Crystal  Symmetry  System  Theory  Remark  Surface energy γ [J m⁻²]
(100)-oriented Fe2GeMnN surface  I4/mcm  film thickness 5.1 Å  DFT-PBEsol  not the ground state  1.88
(010)-oriented copper germanium sulfide surface  Imm2  film thickness 5.5 Å  DFT-HSE06  doubtful: it includes the strain energy of another functional's geometry  0.28
Ba4Zn2In  R-3m  (11-20) surface, 8.6 Å film  PET-OMAD-S (machine-learned potential)  -  0.33
LaSc2NO2  P-3m1  (11-20) surface, 8.0 Å film  DFT-PBEsol  -  2.04